First-principles data

L10 AuAg in P4/mmm, tetragonal, uniaxial [100] strain of +3% by PBE+D3(BJ) → minimum optical phonon frequency ω_min at the Γ point (imaginary modes negative) 105.0 cm⁻¹